Computed values

r2SCAN meta-GGA gives tetragonal La2AcAl2N3 (I4/mmm) a G-modulus of 35 GPa and a modulus of elasticity of 95 GPa.

r2SCAN meta-GGA gives trigonal KSc12Hf6C8N7Cl6 (P31m) a volume per atom of 15 Å3/atom.

r2SCAN meta-GGA gives zinc silicate phase II an enthalpy of formation of -2.2 eV per atom. In the lab, Zn2SiO4 (R-3) shows a formation enthalpy of -2.424 eV/atom (298 K).

r2SCAN+rVV10 predicts that tetragonal CaAu2Te2 (I41/amd) has a crystal density of 7.93 g/cm3, a decomposition energy (negative if stable) of 149 meV/atom and an atomisation energy per atom of 3.59 eV per atom.

HSE06 hybrid DFT gives orthorhombic potassium tetrathiovanadate (Pnma) a computed bandgap energy of 2.6 eV.

r2SCAN meta-GGA gives Li3Ca2PN4 (P21/m) a computed minimum direct energy gap of 2.75 eV.

r2SCAN+U gives BiFeO4 (Pmc21) a crystal density of 6.90 g/cm3 and a decomposition energy (negative if stable) of 121 meV/atom.

r2SCAN meta-GGA gives monoclinic Ag7(SeO4)4(010) surface (Pm) (slab: large) an OH adsorption energy (r2SCAN) of 1.24 eV, an OOH adsorption energy (r2SCAN) of 4.30 eV and a r²SCAN relative adsorption energy ΔΔE_ads(OH − OOH) of -3.06 eV.

r2SCAN meta-GGA predicts that orthorhombic LaLuTeO6 (P212121) has a crystal density of 7.08 g/cm3, a decomposition energy (negative if stable) of 8 meV/atom and an atomisation energy per atom of 5.81 eV per atom.

HSE06 hybrid DFT predicts that CaC2-type barium peroxide has a magnetic moment of 0.0 μB/atom.

r2SCANh gives orthorhombic ferric molybdate a volume per atom of 16 Å3/atom.

r2SCAN meta-GGA predicts that trigonal Ca2LaHf6N9 (P-31m) has a G-modulus of 149 GPa and a modulus of elasticity of 362 GPa.

r2SCAN meta-GGA predicts that the (001) surface of Ba7I2F12 (I4/mmm) has a surface energy per unit area of 0.0 J m⁻².

r2SCAN meta-GGA predicts that tetragonal Ti10Nb2Mo4N15 (I4/mmm) has a bulk elastic modulus of 312 GPa.

r2SCAN meta-GGA gives tetragonal Ba2Sc2O5(101) surface (P4/mmm) a surface energy per unit area of 0.8 J m⁻².

r2SCAN meta-GGA gives Ba5Ru9O28 (P1) an enthalpy of formation of -1.7 eV per atom.